First-principles data

cubic calcium ferrate(IV), same cell size and shape as SrFeO3
functional: MS-B86bl
total magnetic moment per atom: 0.7 μ_B/atom